crystal; space group; functional; calculated least direct gap with spin-orbit coupling [eV]
trigonal ThInNaBr6; #163; r2SCAN+rVV10; 2.86